r²SCAN predicts that Li3NbO4 (I4/mmm) has an energy spacing of the two uppermost valence bands of 0.00 eV.
r²SCAN predicts that La8AgSn2 (C2/m) has a small-sphere absorption in water over the 400–700 nm range of 19 μm²/μm³ and a small-sphere absorption in water over the 700–1350 nm range of 4.9 μm²/μm³.
r²SCAN gives Cu2InSnS4 (I-42m) a small-sphere absorption in water over the 400–700 nm range of 8.0 μm²/μm³ and a small-sphere absorption in water over the 700–1350 nm range of 5.0 μm²/μm³.
r2SCAN+rVV10 predicts that V2O5 (C2/m) has a B0 of 78 GPa. In experiments on V2O5 (Pmmn), the bulk modulus is 50 GPa.
r²SCAN gives Fe6Zn2CN (C2/m) a ⟨V_Bader⟩(Fe) of 11.1 Å^3, a ⟨V_Bader⟩(Zn) of 13.9 Å^3, a ⟨V_Bader⟩(C) of 9.1 Å^3 and a ⟨V_Bader⟩(N) of 8.7 Å^3.
r²SCAN gives YPd7Si2 (I4/mmm) an Y 4d PDOS at EF (states/eV/Y atom) of 0.26, a Pd 4d PDOS at EF (states/eV/Pd atom) of 0.13 and a Si 3p PDOS at EF (states/eV/Si atom) of 0.32.
r2SCAN+rVV10 predicts that Na2CaHgSb2 (Pmc21) has an energy spacing of the two uppermost valence bands of 0.13 eV.
r2SCAN+rVV10 predicts that C13H18N4O3 (C2/c) has a me* along c of 2.8 m_e, a b-axis electron effective mass of 6.0 m_e and an electron effective mass perpendicular to the bc plane of 15 m_e.
r²SCAN predicts that Sc2Ti2O5Se2 (I4/mmm) has a Ti–O nearest-neighbor distance of 1.81 Å, a Sc–O nearest-neighbor distance of 2.30 Å and a Sc–Se nearest-neighbor distance of 2.83 Å.
r2SCAN+U predicts that ScIn2VO6 (R3) has an atomic volume of 11.8 Å³/atom.
r²SCAN predicts that ZrRhGa (Pnma) has a n(Ga 4p) per atom summed over filled states of 2.4 and a centre of gravity of the occupied Ga 4p states with respect to the Fermi energy of -2.86 eV.
r2SCAN+U+rVV10 predicts that HgCoBr4 (P-42c) has a magnetic moment on the cobalt atom of 2.60 μ_B and a magnetic moment on the bromine atom of 0.04 μ_B.
GW (G₀W₀@r2SCAN) predicts that K2SrCr2O8 (R-3m) has a calculated smallest direct gap of 5.69 eV, a quasiparticle residue at the top of the valence band of 0.75, a quasiparticle renormalization factor Z at the CBM of 0.76, a calculated Eg^SOC of 5.49 eV and a calculated smallest same-k valence-to-conduction gap with SOC of 5.68 eV.
r²SCAN predicts that Rb4NaHg3F12 (Im-3m) has a formation energy of -2.27 eV atom⁻¹.
r²SCAN gives Sc3Zr3RuBi2 (P-62m) a Fermi-level density of states g(EF) in the presence of SOC of 1.17 per eV per atom.
r2SCAN+rVV10 gives Rb5AgBi2 (R-3m) an Ag–Bi nearest-neighbor distance of 2.74 Å, a Rb–Bi nearest-neighbor distance of 3.69 Å, a Rb–Ag nearest-neighbor distance of 3.73 Å and a distance between nearest rubidium atoms of 3.91 Å.